DFT results

Within PET-MAD-S 1.6 (machine-learned potential), trigonal PtCu2Al2 (space group #156) is found to have a mean atomic volume of 14.7 A^3/atom.

Within MS-B86bl, trigonal YScAu2Ge2 (space group #156) (+1.6% biaxial strain in the (0001) plane) is found to have a mean atomic volume of 20.0 A^3/atom.